Simulation summary

MnCo<sub>5</sub>Ga<sub>4</sub>(110) surface in P4/mmm, thickness t = 8.0 Å | PBEsol | average nearest-neighbor distance ⟨d<sub>NN</sub>⟩: 2.404 Å | slab thickness between the outermost nuclei: 6.462 Å | smallest interatomic separation: 2.335 Å
stannite copper cadmium tin sulfide in I-42m, point defect Fe<sub>Cu</sub>, on 1 of 8 sublattice sites | r2SCAN | substitution energy: 0.50 eV
Y<sub>8</sub>SnSb<sub>3</sub>Te<sub>4</sub> in R-3m, neutral point defect Vac<sub>Y</sub> (next to 3 Sb and 3 Te), 32 atoms per supercell | r2SCAN+SOC | density of states N(E) averaged over approximately E<sub>F</sub> ± 0.4 eV: 0.242 states/eV per atom
ZnHfN<sub>2</sub> in Fdd2 | PBEsol (remark: doubtful: it relaxed to a cell whose proportions differ from the given one's by over 8%) | optical transition energy (median): 5.875 eV
MgPt<sub>2</sub>Ga(10-10) surface in P6<sub>3</sub>/mmc, thickness t = 11.0 Å | r2SCAN+SOC (remark: doubtful: it includes the strain energy of another functional's geometry) | specific surface energy: 1.68 J m⁻²
ordered W<sub>0.25</sub>Mo<sub>0.75</sub>Ru<sub>3</sub> in P-6m2 | HSE06 | density of states N(E) averaged over approximately E<sub>F</sub> ± 0.4 eV: 0.830 states/eV per atom
L12 Pt<sub>3</sub>In, point defect Zn<sub>Pt</sub>, on 1 of 24 sublattice sites | HSE06 | substitution energy: -0.86 eV
AuAl(100) surface in Pnma, thickness t = 15.5 Å | SevenNet-0 (machine-learned potential) | specific surface energy: 0.81 J m⁻²
MgTi<sub>3</sub>Co<sub>4</sub> in R-3m, point defect Pd<sub>Co</sub> (next to 6 Co, 1 Mg and 7 Ti), on 1 of 16 sublattice sites | r2SCAN | cell length a: 4.235 Å | lattice constant c: 20.75 Å | ⟨d<sub>NN</sub>⟩ (dopant site, 14-fold coordination): 2.787 Å | atomic volume change ΔΩ/Ω<sub>0</sub>: 1.549 %
Mn2CoGe in F-43m, Al substituting for Ge, 1 in 8 | r2SCAN (remark: doubtful: the run may have ended in a false, metastable or unconverged electronic or spin state) | substitution energy: -0.81 eV
Ca<sub>2</sub>PF(010) surface in Pmmn, thickness t = 6.4 Å | LDA | specific surface energy: 1.05 J m⁻²
Pb<sub>3</sub>GeO<sub>8</sub> in P2 | MACE-MPA-0 (machine-learned potential) | atomic volume: 13.1 Å3/atom